First-principles data

Formula  Symmetry  Method  Index of refraction at 589 nm for light polarized perpendicular to the c-axis  Refractive index n<sub>c</sub> at 589 nm
K4Y3US8  R-3m, rhombohedral  r2SCAN+rVV10 shifted to the HSE06 gap  1.95  2.06